Simulation summary

compound	symmetry	method	result
ordered GaP0.5Sb0.5	No. 8	PET-OMat-S (machine-learned potential)	enthalpy of formation 0.05 eV atom⁻¹
TaWGe2Si2	No. 123	MACE-MPA-0 (machine-learned potential)	bulk modulus 177 GPa
Cs2AuPBr6	P4/mmm	PET-OMAD-S (machine-learned potential)	modulus of rigidity (Hill average) 13.06 GPa; modulus of elasticity (Hill average) 33.81 GPa; C11 68.67 GPa; C12 22.37 GPa; C13 14.51 GPa; C33 30.09 GPa
MgCdSSe	Pmm2	PBE	unit-cell parameter a 4.211 Å; unit-cell parameter b 4.228 Å; cell length c 5.917 Å; volumetric mass density 3.905 g/cc; average distance from each atom to its closest neighbor 2.534 Å